r²SCAN+rVV10 run on unsupported 6-cation-layer Hf0.5Zr0.5O2 (110) slab cleaved from the tetragonal P42/nmc phase, indexed on a 3.6 × 3.6 × 5.2 Å cell, Hf and Zr in alternate planes, at +1.5% biaxial strain, bare, held to its symmetry (remark: not checked against measurements; keeps its phase only while its symmetry is held) finished: longitudinal surface stress along the 5.14 Å edge of the surface cell (negative if compressive) = 3.72 N/m, in-plane surface stress normal to the 5.14 Å lattice vector (positive = tensile) = 6.38 N/m, magnitude of the surface stress fxy (x along the 5.14 Å cell edge) = 0.01 N/m